Calculated properties

With HSE, we obtain for an O vacancy with added H and F near the interface of SiO2 on the polar faces of 4H-SiC (0.9 Å into the amorphous SiO2 from interface 1, the Si face, (0001), of 4H-SiC against SiO2) (remark: one site in one model; its depth differs with its charge; this method missed its lab check) an ε(+2/0) − E_VBM, 4H-SiC of 1.24 eV.